First-principles data

Compound & Space group & System & Theory & Remark & Result & lab value \\
\hline
Re4Fe2PtNi3 & P4mm & - & DFT (PBEsol) & - & net magnetic moment μ 0.43 Bohr magnetons per atom & - \\
orthorhombic Nb$_{4}$Ru$_{4}$CN$_{3}$ & Amm2 & - & r2SCAN+rVV10 & - & atomic volume 12.0 A^3/atom & - \\
Ta4N5 & I4/m & -1.5% uniaxial strain along [100] & r2SCAN meta-GGA & - & c-axis length 4.282 Å; mass per unit volume 13.17 g/cm^3; mean nearest-neighbour distance 2.103 Å; minimum first-shell distance around Ta 2.058 Å; distance from tantalum to the furthest atom in its first coordination sphere 2.210 Å; average transverse strain 0.313 % & unstrained Ta4N5 (tetragonal, I4/m): a = 6.84, c = 4.241 Å \\
tetragonal LiTiPt$_{2}$ & P4/mmm & - & HSE06 hybrid DFT & - & electronic DOS in a window of about ±0.2 eV centered on the Fermi energy 0.310 states/eV per atom; avg. Fermi velocity v$_{F}$ 7.376 10⁵ m/s & - \\
tetragonal LaBiS & P4/nmm & - & HSE06 hybrid DFT & doubtful & electronic DOS in a window of about ±0.4 eV centered on the Fermi energy 0.118 states/eV per atom & - \\
triclinic Mg$_{3}$Zr$_{2}$TaZn$_{3}$Sn$_{3}$ & P$\bar{1}$ & P$\bar{1}$ chemical order, 44% hetero-pairs & HSE06 hybrid DFT & - & electronic DOS in a window of about ±0.4 eV centered on the Fermi energy 0.344 states/eV per atom & - \\
monoclinic C$_{2}$H$_{12}$B$_{2}$N$_{2}$ & P2$_{1}$/c & - & MVS & - & calculated min. direct gap 7.129 eV & - \\
monoclinic Zn$_{2}$SSe & Cm & uniaxial [100] strain of -0.5% & r2SCAN meta-GGA & - & orientationally averaged effective hole mass (harmonic average) 0.402 mₑ; E$_{strain}$ 0.165 meV/atom; tension-positive uniaxial stress -0.451 GPa & - \\